Ru/o-Hf0.5Zr0.5O2/Ru stack in short circuit ((111)-oriented Pca2_1 film, (0001)-oriented metal), 6 cation planes thick, ordered alloy, hcp Ru strained to fit the film, abrupt single-domain model, polarization counted from cubic fluorite, polarized from bottom to top, with one added H atom in the top electrode, one per 45 Å², neutral cell by r2SCAN+rVV10 (remark: not checked against measurements) -> formation energy of the added H (relative to H2 at 0 K, uncorrected) 0.13 eV, electron donation from the defect to the bottom electrode (BE) atoms by Bader partitioning 0.01, defect-to-top-electrode electron transfer (Bader, electrode atoms only) -0.18, Bader charge of the added H -0.18 e, depth of the added H past the electrode's first metal plane 0.70 Å